{"formula": "GaAl2P2As", "sg": "#44", "xc": "PBEsol", "G_Hill [GPa]": 45.26, "polycrystalline Young's modulus (Hill) [GPa]": 114.5, "Voigt-Reuss-Hill Poisson ratio ν_VRH": 0.264, "hardness (Vickers, empirical estimate) [GPa]": 6.835, "longitudinal sound speed in the polycrystalline material [km s⁻¹]": 6.440}
{"formula": "LaYCu2Ga6", "sg": "#38", "xc": "MACE-MPA-0 (machine-learned potential)", "G_Hill [GPa]": 41.28, "polycrystalline Young's modulus (Hill) [GPa]": 104.8, "Voigt-Reuss-Hill Poisson ratio ν_VRH": 0.269, "longitudinal sound speed in the polycrystalline material [km s⁻¹]": 4.376, "speed of sound (shear waves, polycrystal) [km s⁻¹]": 2.460, "elastic Debye temperature θD [K]": 306.4}
{"formula": "Ca6ZrO8", "sg": "#225", "xc": "PET-OMat-S (machine-learned potential)", "G_Hill [GPa]": 62.32, "polycrystalline Young's modulus (Hill) [GPa]": 153.1, "elastic stiffness c11 [GPa]": 172.9, "elastic stiffness c12 [GPa]": 54.18, "elastic stiffness c44 [GPa]": 64.39, "Voigt-Reuss-Hill Poisson ratio ν_VRH": 0.228}
{"formula": "BaY3Pd", "sg": "#221", "xc": "PET-OMAD-S (machine-learned potential)", "G_Hill [GPa]": 22.97, "polycrystalline Young's modulus (Hill) [GPa]": 58.67, "elastic stiffness c11 [GPa]": 87.17, "elastic stiffness c12 [GPa]": 22.20, "elastic stiffness c44 [GPa]": 18.16, "Voigt-Reuss-Hill Poisson ratio ν_VRH": 0.277}
{"formula": "rock-salt strontium sulphide", "xc": "PBEsol", "G_Hill [GPa]": 34.63, "polycrystalline Young's modulus (Hill) [GPa]": 85.39, "elastic stiffness c11 [GPa]": 123.1, "elastic stiffness c12 [GPa]": 18.38, "elastic stiffness c44 [GPa]": 26.11, "maximum zone-centre phonon frequency ω_max of the modelled cell [cm^-1]": 217.7}
{"formula": "Ag2InScO4", "sg": "#164", "xc": "MACE-MPA-0+D3(BJ) (machine-learned potential)", "G_Hill [GPa]": 30.21, "polycrystalline Young's modulus (Hill) [GPa]": 83.24, "elastic stiffness c11 [GPa]": 169.9, "elastic stiffness c12 [GPa]": 62.60, "elastic stiffness c13 [GPa]": 71.81, "elastic stiffness c33 [GPa]": 305.8}
{"formula": "IrPtAl2", "sg": "#65", "xc": "MACE-MPA-0 (machine-learned potential)", "G_Hill [GPa]": 81.84, "polycrystalline Young's modulus (Hill) [GPa]": 221.2, "Voigt-Reuss-Hill Poisson ratio ν_VRH": 0.351, "longitudinal sound speed in the polycrystalline material [km s⁻¹]": 5.264, "speed of sound (shear waves, polycrystal) [km s⁻¹]": 2.521, "elastic Debye temperature θD [K]": 348.3}
{"formula": "Pt3Tl", "sg": "#221", "xc": "PET-OMAD-S (machine-learned potential)", "G_Hill [GPa]": 51.54, "polycrystalline Young's modulus (Hill) [GPa]": 142.7, "maximum zone-centre phonon frequency ω_max of the modelled cell [cm^-1]": 171.8, "Voigt-Reuss-Hill Poisson ratio ν_VRH": 0.384, "longitudinal sound speed in the polycrystalline material [km s⁻¹]": 3.704, "speed of sound (shear waves, polycrystal) [km s⁻¹]": 1.606}
{"formula": "GaAl2BAs4", "sg": "#160", "xc": "PBEsol", "G_Hill [GPa]": 44.59, "polycrystalline Young's modulus (Hill) [GPa]": 112.6, "elastic stiffness c11 [GPa]": 137.4, "elastic stiffness c12 [GPa]": 48.68, "elastic stiffness c13 [GPa]": 41.45}
{"formula": "SrCaPd2Au8", "sg": "#44", "xc": "PET-OMat-S (machine-learned potential)", "G_Hill [GPa]": 32.20, "polycrystalline Young's modulus (Hill) [GPa]": 87.06, "maximum zone-centre phonon frequency ω_max of the modelled cell [cm^-1]": 190.1, "energy of mixing ΔE_mix (reference states: SrPdAu4 and CaPdAu4, both in space group P-6m2) [meV per atom]": -1.415, "Voigt-Reuss-Hill Poisson ratio ν_VRH": 0.352, "longitudinal sound speed in the polycrystalline material [km s⁻¹]": 3.331}
{"formula": "LaSc2Mg3", "sg": "#123", "xc": "PET-OMat-S (machine-learned potential)", "remark": "doubtful: it relaxed to a cell whose proportions differ from the given one's by over 8%", "G_Hill [GPa]": 17.27, "polycrystalline Young's modulus (Hill) [GPa]": 45.43, "elastic stiffness c11 [GPa]": 46.58, "elastic stiffness c12 [GPa]": 38.26, "elastic stiffness c13 [GPa]": 38.27, "elastic stiffness c33 [GPa]": 45.78}
{"formula": "K2AgRhH6", "sg": "#164", "xc": "WC", "G_Hill [GPa]": 13.05, "polycrystalline Young's modulus (Hill) [GPa]": 33.47, "elastic stiffness c11 [GPa]": 38.95, "elastic stiffness c12 [GPa]": 12.69, "elastic stiffness c13 [GPa]": 2.21}
{"formula": "ScAlO3 (scandium aluminate)", "sg": "#11", "xc": "PET-OMAD-S (machine-learned potential)", "G_Hill [GPa]": 70.03, "polycrystalline Young's modulus (Hill) [GPa]": 181.9, "Voigt-Reuss-Hill Poisson ratio ν_VRH": 0.298, "longitudinal sound speed in the polycrystalline material [km s⁻¹]": 8.508, "speed of sound (shear waves, polycrystal) [km s⁻¹]": 4.560, "elastic Debye temperature θD [K]": 665.5, "experiment": "ScAlO3 (Pnma): longitudinal speed of sound 9.25 km/s (polycrystal, bulk density 4.15 g/cm3), transverse speed of sound 4.86 km/s (polycrystal, bulk density 4.15 g/cm3); ScAlO3 (perovskite, Pnma): shear modulus 140 GPa (isotropic aggregate value)"}
{"formula": "ZrNbW2N4", "sg": "#25", "xc": "PET-OMat-S (machine-learned potential)", "G_Hill [GPa]": 168.7, "polycrystalline Young's modulus (Hill) [GPa]": 432.5, "Voigt-Reuss-Hill Poisson ratio ν_VRH": 0.282, "longitudinal sound speed in the polycrystalline material [km s⁻¹]": 6.890, "speed of sound (shear waves, polycrystal) [km s⁻¹]": 3.797, "elastic Debye temperature θD [K]": 570.3}
{"formula": "Sc2CuSi2", "sg": "#127", "xc": "PET-OMAD-S (machine-learned potential)", "G_Hill [GPa]": 74.32, "polycrystalline Young's modulus (Hill) [GPa]": 179.5, "elastic stiffness c11 [GPa]": 172.8, "elastic stiffness c12 [GPa]": 54.92, "elastic stiffness c13 [GPa]": 70.56, "elastic stiffness c33 [GPa]": 186.7}
{"formula": "BaPdCdGa", "sg": "#160", "xc": "PET-MAD-S 1.6 (machine-learned potential)", "G_Hill [GPa]": 16.85, "polycrystalline Young's modulus (Hill) [GPa]": 45.31, "elastic stiffness c11 [GPa]": 84.16, "elastic stiffness c12 [GPa]": 50.65, "elastic stiffness c13 [GPa]": 32.89, "elastic stiffness c33 [GPa]": 54.90}